Compound & System & Functional & Remark & E$_{f}$(q = +3, E$_{F}$ = E$_{VBM}$) [eV] & E$_{f}$(q = -3, E$_{F}$ = E$_{VBM}$) [eV] \\
\hline
wurtzite gallium nitride & Pt-for-Ga substitution, under the most favourable growth conditions for the dopant, Δμ_Pt = -1.36 eV and Δμ_Ga = -0.27 eV relative to the elemental phases & r²SCAN with HSE06 band edges & an unsure finite-size correction; not checked against measurements & 4.82 & 16.02 \\